Computed values

With r2SCAN meta-GGA, we obtain for TaRh (space group P4/mmm) a shear elastic modulus of 88 GPa and a Young's modulus E of 237 GPa.